DFT results

We ran HSE06 (relaxed in HSE06) on an O vacancy holding one H in amorphous In-Ga-Zn oxide (In:Ga:Zn = 1:1:2) (mean over sites) (remark: a learned potential made the glass; not checked against measurements) and found that its energy of reaction per H for incorporation of H from H2 gas into the vacancy, q = 0 before and +1 after filling, EF at CBM (negative = exothermic) is -0.17 eV and its energy of reaction per H for incorporation of H from H2 gas into the vacancy, q = +2 before and +1 after filling, EF at CBM (negative = exothermic) is -0.58 eV.

We ran r2SCAN-D4//ωB97X-D3(BJ) on the gas-phase dissociation SiMe2(SiH3) → SiMe2 + SiH3 (remark: not checked against measurements) and found that its bond cleavage energy at 0 K is 2.46 eV.